Compound; Space group; Case; Functional; Remark; Calculated energy gap [eV]; expt.
monoclinic GeNiPt3Si3; Pm; +1.6% biaxial strain parallel to (001), zero out-of-plane strain; PBE; -; 0.00; -
hexagonal Cs2N2SZn3; P6/mmm; -; HSE06@PBE; -; 1.40; -
trigonal ordered FeSe0.5Te0.5; P-3m1; -; SCAN; -; 0.00; -
hexagonal MoNiP; P-62m; lattice fixed to that of MnNiP; PBEsol; -; 0.00; unstrained MoNiP (Fe2P type, P-62m): band gap 0 eV (a metal, no gap)
Mn3AuZn2; Cmmm; -0.8% uniaxial strain along [001]; WC; -; 0.00; -
cubic ordered Sn0.125Si0.875; P-43m; -; B3LYP; -; 1.31; -
rhombohedral AuCuO2; R-3m; lattice fixed to that of CuInO2; PBE; -; 0.00; -
trigonal Ge2Sc2Te5; P-3m1; (0001) biaxial strain, ε = -3%; GW (G₀W₀@PBE); -; 0.86; -
trigonal Ag2BaS2; P-3m1; (10-10) biaxial strain, ε = +1.5%; HSE06@PBE; -; 1.90; -
triclinic As5Bi3O12; P1; -; LDA; -; 2.62; -
tetragonal Ca2HgO4Pd; P4/mmm; -; PBEsol; -; 0.00; -
rhombohedral Ga2LaO6Y; R32; -; HSE06@PBE; -; 5.07; -
2H-LiNbS2; P63/mmc; -1.2% uniaxial strain along [11-20]; HSE06; -; 1.17; -
cubic perovskite barium bismuth oxide; -; -; rev-vdW-DF2; -; 0.00; -
SeSnTe; -; 2D sheet; r2SCAN; doubtful: the gap is so narrow that the bands may be crossed or inverted; 0.14; -
indium(III) arsenide; -; (001) biaxial strain, ε = -3%; revPBE+D3(BJ); -; 0.00; unstrained InAs (zinc blende, F-43m): band gap 0.36 eV
tetragonal BiFIn2; P4/nmm; (001) biaxial strain, ε = -1.6%; LDA; -; 0.00; -
TaNbS4; P-6m2; +2.4% biaxial strain in the (0001) plane, other dimensions held; TPSS; -; 0.00; -
monoclinic BiSb3Se4Te2; Pm; +2.4% biaxial strain parallel to (001), zero out-of-plane strain; HSE06@PBE; -; 0.67; -
trigonal ordered In0.5Ga0.25Al0.25P; P3m1; -; HSE06@PBE; -; 1.39; In0.5Ga0.25Al0.25P (alloy, F-43m): band gap 2.25 eV (disordered alloy, at direct-indirect crossover composition)
cubic ordered KTa0.5Nb0.5O3; Fm-3m; pressure: 5 GPa; LDA; -; 1.81; KTa0.5Nb0.5O3 (alloy) at ambient pressure: band gap 3.6 eV
tetragonal ordered Hf0.5Zr0.5O2; P-4m2; +1.6% [001] uniaxial strain; GW (G₀W₀@PBEsol); -; 6.01; -
rhombohedral ordered LiTa0.5Nb0.5O3; R3; +3% [0001] uniaxial strain, lateral dimensions fixed; HSE06@PBE; -; 5.41; -
layered lithium cobaltate; R-3m; -; GW (G₀W₀@PBE); -; 2.06; -